With r²SCAN, we obtain for Mg₄PdAg₃ in P4/mmm, no. 123 a unscreened plasma energy of free electrons of 7.75 eV, a least unscreened plasma energy over polarisations of 6.98 eV, a lowest plasmon of 7.81 eV, a plasmonic quality −ε1/ε2 at 633 nm of 1.1, a sunlight absorbed by an opaque piece of 17 % and a daylight through a 10 nm film of 31 %. Calculations on Sr₅Au₆ in Cmmm, no. 65 with r²SCAN yield a unscreened plasma energy of free electrons of 3.64 eV, a least unscreened plasma energy over polarisations of 2.85 eV, a lowest plasmon of 7.47 eV, a plasmonic quality −ε1/ε2 at 633 nm of 0.31, a sunlight absorbed by an opaque piece of 46 % and a daylight through a 10 nm film of 44 %. Calculations on Cu₃Te₂ in P4mm, no. 99 with r²SCAN yield a unscreened plasma energy of free electrons of 3.77 eV, a least unscreened plasma energy over polarisations of 2.88 eV, a lowest plasmon of 1.74 eV, a width of clear window above plasmon of 0.00 eV, a sunlight absorbed by an opaque piece of 55 % and a daylight through a 10 nm film of 47 %. Calculations on LiGdCu₂P₂ in P-3m1, no. 164 with r²SCAN yield a unscreened plasma energy of free electrons of 1.75 eV, a least unscreened plasma energy over polarisations of 1.66 eV, a lowest plasmon of 16.45 eV, a sunlight absorbed by an opaque piece of 56 %, a daylight through a 10 nm film of 28 % and a width of hyperbolic range of 0.00 eV.